CuGe2Hf2 [No. 12], (001) surface, 8.6 Å thick film / PBEsol / work function: 3.96 eV